DFT results

CuH₃NBr in P2₁ / OFR2 (remark: doubtful: it includes the strain energy of another functional's geometry) / formation enthalpy: -0.40 eV atom⁻¹; vs lab value: CuH3NBr (phase not stated): formation enthalpy -52.3 kcal/mol (single crystal)
F<sub>6</sub>Rb<sub>3</sub>Sb in #146 / SevenNet-l3i5 (machine-learned potential) / formation enthalpy: -2.68 eV atom⁻¹
Cl<sub>8</sub>Hg<sub>2</sub>K<sub>2</sub>Pd in #12 / DFT-LDA (remark: doubtful: it includes the strain energy of another functional's geometry) / formation enthalpy: -1.32 eV atom⁻¹
ZrSe in P63/mmc / HSE06 hybrid DFT (remark: doubtful: it includes the strain energy of another functional's geometry) / formation enthalpy: -1.48 eV atom⁻¹
Ir<sub>2</sub>Nb in #12 / BEEF-vdW / formation enthalpy: -0.42 eV atom⁻¹
Ag<sub>2</sub>CdSe<sub>3</sub>SnTe in #8 / N12 / formation enthalpy: -0.26 eV atom⁻¹
Co3CuAl4 in Pmmm / DFT (PBEsol) / formation enthalpy: -0.51 eV atom⁻¹
ordered In<sub>0.5</sub>Al<sub>0.5</sub>Te in #166 / SevenNet-0 (machine-learned potential) / formation enthalpy: -0.32 eV atom⁻¹
IrSiTi in #62 / r2SCAN meta-GGA / formation enthalpy: -1.07 eV atom⁻¹
As<sub>6</sub>NPSn<sub>4</sub>Zn<sub>4</sub> in #1 / DFT (PBEsol) / formation enthalpy: -0.09 eV atom⁻¹
Fr2NiF6 in Fm-3m / HSE06 hybrid DFT / formation enthalpy: -2.30 eV atom⁻¹
BaIn<sub>6</sub>Pb<sub>2</sub> in #123 / PET-OMAD-S (machine-learned potential) (remark: doubtful: it relaxed to a cell whose proportions differ from the given one's by over 8%) / formation enthalpy: -0.15 eV atom⁻¹